Computed values

* hexagonal Zr$_2$GeTe in P6$_3$/mmc, spin-orbit: if heavy: the Boltzmann equation for a metal (r2SCAN, scaled by Ziman's formula, with PBEsol's spin-orbit correction) phonon-limited resistivity at 77 K by Ziman's formula in r2SCAN, with any correction for spin-orbit coupling 4.97 μΩ cm
* tetragonal hafnium telluride (Hf$_3$Te$_2$) in I4/mmm: the Boltzmann equation for a metal (r2SCAN, scaled by Ziman's formula, with PBEsol's spin-orbit correction) phonon-limited resistivity at 77 K by Ziman's formula in r2SCAN, with any correction for spin-orbit coupling 13.87 μΩ cm
* Ni2Sb3Te in Pm: the Boltzmann equation for a metal (r2SCAN, scaled by Ziman's formula, with PBEsol's spin-orbit correction) phonon-limited resistivity at 77 K by Ziman's formula in r2SCAN, with any correction for spin-orbit coupling 2.65 μΩ cm
* rhombohedral yttrium hafnium zirconium nitride (YHfZr$_2$N$_4$) in R3m: the Boltzmann equation for a metal (r2SCAN, scaled by Ziman's formula, with PBEsol's spin-orbit correction) phonon-limited resistivity at 77 K by Ziman's formula in r2SCAN, with any correction for spin-orbit coupling 1.80 μΩ cm
* cubic strontium tantalum oxide (Sr$_3$Ta$_4$O$_{12}$) in Im$\bar{3}$: the Boltzmann equation for a metal (r2SCAN, scaled by Ziman's formula, with PBEsol's spin-orbit correction) phonon-limited resistivity at 77 K by Ziman's formula in r2SCAN, with any correction for spin-orbit coupling 1.08 μΩ cm
* hexagonal palladium lead antimonide (Pd$_3$Pb$_2$Sb) in P6$_3$/mmc, spin-orbit: if heavy: the Boltzmann equation for a metal (r2SCAN, scaled by Ziman's formula, with PBEsol's spin-orbit correction) phonon-limited resistivity at 77 K by Ziman's formula in r2SCAN, with any correction for spin-orbit coupling 6.17 μΩ cm
* Ca3PtIn3Ge2 in P-62m: the Boltzmann equation for a metal (r2SCAN, scaled by Ziman's formula, with PBEsol's spin-orbit correction) phonon-limited resistivity at 77 K by Ziman's formula in r2SCAN, with any correction for spin-orbit coupling 6.54 μΩ cm
* cubic tantalum nickel nitride (Ta$_4$Ni$_2$N) in Fd$\bar{3}$m: the Boltzmann equation for a metal (r2SCAN, scaled by Ziman's formula, with PBEsol's spin-orbit correction) phonon-limited resistivity at 77 K by Ziman's formula in r2SCAN, with any correction for spin-orbit coupling 19.69 μΩ cm
* cubic Mg-Au-In compound MgAuIn in F$\bar{4}$3m: the Boltzmann equation for a metal (r2SCAN, scaled by Ziman's formula, with PBEsol's spin-orbit correction) phonon-limited resistivity at 77 K by Ziman's formula in r2SCAN, with any correction for spin-orbit coupling 1.20 μΩ cm
* hexagonal Li-Pt compound LiPt in P$\bar{6}$m2: the Boltzmann equation for a metal (r2SCAN, scaled by Ziman's formula, with PBEsol's spin-orbit correction) phonon-limited resistivity at 77 K by Ziman's formula in r2SCAN, with any correction for spin-orbit coupling 0.90 μΩ cm
* orthorhombic Ni-Ir compound NiIr$_2$ in Immm: the Boltzmann equation for a metal (r2SCAN, scaled by Ziman's formula, with PBEsol's spin-orbit correction) phonon-limited resistivity at 77 K by Ziman's formula in r2SCAN, with any correction for spin-orbit coupling 1.95 μΩ cm